formula & case & functional & remark & result \\
\hline
amorphous Al2O3 with 7.2 OH per nm² & reaction OH* + pyrrole → NC4H4* + H2O, 1.11 nm² cell & ωB97M-V//r²SCAN+rVV10 & r2SCAN+rVV10 missed its lab check on barriers; one patch of a glass that a learned potential made; other bonds change too; the slab has a lower form & transition-state energy relative to the separated reactants 0.08 eV \\
dissociation of SiIN(C(CH$_{3}$)(NCH$_{3}$))(CH$_{3}$)* into SiN(C(CH$_{3}$)(NCH$_{3}$))(CH$_{3}$)* and I* on Si-terminated NiSi$_{2}$(111) & - & harmonic transition-state theory on optB88-vdW//rev-vdW-DF2 & the same calculation in rev-vdW-DF2 missed its lab check on barriers & log₁₀ of the forward rate constant k$_{f}$ (s⁻¹) at 200 °C 9.9; log₁₀ of the forward rate constant k$_{f}$ (s⁻¹) at 300 °C 10.3; log₁₀ of the forward rate constant k$_{f}$ (s⁻¹) at 400 °C 10.6; log10(k$_{rev}$/s⁻¹) at 300 °C, per site at unit coverages 9.8 \\